First-principles data

r2SCAN+rVV10 run on LaCoSb2(100) slab [P4/nmm], t_film = 10.9 Å (remark: doubtful: it includes the strain energy of another functional's geometry) finished: surface energy γ = 1.14 J m-2
r2SCAN run on Ru3Ir(100) slab [Pmmn], t_film = 8.5 Å finished: surface energy γ = 2.80 J m-2
LDA+SOC run on HfTa2Nb2, (0001)-oriented film, thickness ≈ 10 Å, indices referred to the ordered cell finished: calculated energy gap = 0.00 eV
PBEsol run on YLuW2N6 [C2/c] finished: mixing energy relative to YWN3 and LuWN3 in the C2/c structure = 11.44 meV/atom, hole eff. mass (directional harmonic avg.) = 0.872 m_e
LDA run on CoPt3Ni2(100) slab [C2/m], t_film = 6.5 Å finished: E_vac − EF = 5.43 eV
TM run on ScZnIn2, (001)-oriented film, t_film ≈ 7 Å, surface ∥ parent {0001}_hex, Ga replacing the outermost In finished: mean density of states in a window of roughly ±0.2 eV centred on EF = 0.599 states/eV per atom
HSE06 run on W3Se2Te4 [P-6m2], bromine substituting for selenium (Br_Se), 1 of 8 replaced (remark: doubtful) finished: total spin magnetic moment of the cell = 0.500 Bohr magnetons, maximum site-projected spin moment = 0.206 Bohr magnetons
PBEsol run on ZrSnS4(110) slab [Imma], t_film = 10.3 Å finished: ionisation energy = 6.20 eV
rSCAN run on Hf9Se2S16 [R3m], far pair (remark: doubtful: it includes the strain energy of another functional's geometry) finished: energy of the pair relative to the two isolated defects = -0.004 eV
PBEsol run on Ti4SnN2O [P-6m2] (remark: without LO-TO splitting) finished: highest optical phonon frequency at Γ = 642 cm^-1
r2SCAN run on In3N2P [Imm2] finished: lattice parameter a = 3.737 Å, lattice parameter b = 11.27 Å, c-axis length = 5.262 Å, calculated density = 6.046 g/cm3, average nearest-neighbor distance = 2.228 Å, minimum interatomic distance = 2.172 Å
HSE06 run on EuCu2Al [C2/m] finished: calculated energy gap = 0.00 eV